{"compound": "orthorhombic CuDy2SrO5", "space_group": "Pnma", "method": "r2SCAN", "m_h* along a [m0]": 8.3, "hole effective mass along the b axis [m0]": 14, "c-axis hole effective mass [m0]": 49}
{"compound": "tetragonal CdAg2SiS4", "space_group": "I-42m", "method": "r2SCAN", "hole eff. mass (ab plane) [m0]": 0.78}
{"compound": "orthorhombic OsUCd2O8", "space_group": "Cmmm", "method": "r2SCAN", "c-axis hole effective mass [m0]": 1.7, "hole effective mass along the b axis [m0]": 2.4, "m_h* along a [m0]": 2.7}
{"compound": "monoclinic AuAgH2F8", "space_group": "C2/m", "method": "r²SCAN+rVV10", "m_h* (8° from c) [m0]": 10, "hole effective mass at 8° from the a* axis [m0]": 23, "hole effective mass along the b axis [m0]": 23}